Computed values

Q: What does GGA-PBEsol give for Ag5Ta (space group P-62m)?
A: The average volume per atom is 17 Å³/atom.